crystal	space group	case	theory	result
HfSn2S6	P-3m1	-	r²SCAN+D3(BJ)	lattice parameter a 3.646 Å; length of lattice vector c 17.77 Å
beta-MoB2	R-3m	S substituting for B (site 2 of 2), 1 in 16	DFT-r2SCAN	lattice parameter a 3.048 Å; length of lattice vector c 21.11 Å; average nearest-neighbor distance at the 3-coordinate dopant site 1.893 Å; relative change in volume per atom 3.489 %